{"formula": "baddeleyite-type titanium(IV) oxide", "sg": "P21/c, No. 14", "case": "+3% biaxial strain parallel to (100), zero out-of-plane strain", "xc": "DFT-HSE06", "theoretical bandgap energy [eV]": 3.81, "measured": "unstrained TiO2 (phase not stated): band gap = 3.2 eV"}
{"formula": "lanthanum silver oxide (LaAgO2)", "sg": "R-3m, No. 166", "case": "external pressure of 5 GPa", "xc": "DFT (LDA)", "theoretical bandgap energy [eV]": 2.84}
{"formula": "Fe2RuPd intermetallic", "sg": "P4/mmm, No. 123", "xc": "MACE-MPA-0 (machine-learned potential)", "remark": "not the ground state", "formation energy from the elements [eV/atom]": 0.09}
{"formula": "AuCoIn intermetallic", "sg": "P63/mmc, No. 194", "xc": "SevenNet-l3i5 (machine-learned potential)", "formation energy from the elements [eV/atom]": 0.14}